Simulation summary

Task: estimate the HSEsol result for CsSrCaO6I in R3 (remark: doubtful: it includes the strain energy of another functional's geometry).
Answer: mixing enthalpy with respect to R3 CsSr$_{2}$O$_{6}$I and R3 CsCa$_{2}$O$_{6}$I -10.38 meV per atom